Computed values

We ran r2SCAN on a neutral potassium vacancy (site 1 of 3) in triclinic K3BiO4 in P-1 (32-atom cell, μ_i = μ_i(pure element)) and found that its formation energy is 4.15 eV.
We ran WC on the (10-10) facet of hexagonal AgGa3Al in P63mc (7.7 Å thick film) and found that its WF is 3.98 eV.
We ran PBEsol on neutral interstitial zirconium in cubic Zr in Fm-3m (27-atom supercell) and found that its density of states within about 0.4 eV of the Fermi energy is 1.300 states/eV per atom.
When the (010) facet of monoclinic Cd2SeTe in Cm (8.9 Å thick film) is calculated with r2SCAN, the electron affinity χ is 3.90 eV.
When Ag2In2S3O in Pm is calculated with SevenNet-l3i5 (machine-learned potential), the VRH shear modulus G is 16.51 GPa, the polycrystalline Young's modulus (Hill) is 42.78 GPa, the maximum zone-centre vibrational frequency of the computational cell is 458.5 cm-1, the VRH Poisson's ratio is 0.296, the longitudinal sound velocity v_l (polycrystalline) is 3.209 km s⁻¹ and the S-wave velocity of the polycrystalline material is 1.728 km s⁻¹.
We ran HSE12s on CoNi2Ga6 in P-3m1 and found that its density of states within about 0.4 eV of the Fermi energy is 0.360 states/eV per atom.
When a neutral P vacancy in LiCdPSe4 in I-4 (35-atom cell) is calculated with HSE06 (remark: doubtful), the computed largest E_g near the Fermi energy is 1.108 eV.
We ran LDA on the (010) facet of monoclinic Nb2VSe4 in C2/m (8.6 Å thick film) (remark: not the ground state) and found that its WF is 4.57 eV.
When monoclinic NbV2Ga2 in C2/m is calculated with PBEsol+DMFT, the largest screened d-shell local moment in the paramagnetic phase is 0.213 μ_B, the largest unscreened (instantaneous) d-shell local moment is 1.905 μ_B and the quasiparticle mass renormalisation is 1.264.
When monoclinic TaPdTe2 in P21/c is calculated with rVV10, the bulk modulus K is 43 GPa.
When a neutral calcium-on-magnesium antisite in tetragonal Rb2CaMgBi2 in P-4m2 (24-atom cell, μ_i = μ_i(pure element)) is calculated with HSE06 (remark: doubtful: it includes the strain energy of another functional's geometry), the formation energy is -0.61 eV.
When monoclinic SnGe7Se3Te5 in Pm is calculated with HLE16, the computed largest E_g near the Fermi energy is 0.689 eV and the computed energy gap between occupied and unoccupied states is 0.689 eV.
We ran MACE-MPA-0 (machine-learned potential) on trigonal Co6Al5CdSi3 in P31m (middle pair) and found that its defect–defect interaction energy (negative if attractive) is -0.277 eV.
We ran r2SCAN+D3(BJ)-ATM+SOC on the (010) surface of Ga4AlAsSb4 in Cm (8.5 Å film) (remark: doubtful: it includes the strain energy of another functional's geometry) and found that its surface formation energy is 0.68 J m⁻².
We ran MACE-MPA-0 (machine-learned potential) on hexagonal ZrNbRuC in P-6m2 and found that its mean atomic volume is 14.8 Å³/atom.
When rhombohedral Fe4Ni3 in R3m is calculated with PBEsol, the net magnetic moment μ is 1.66 μ_B/atom.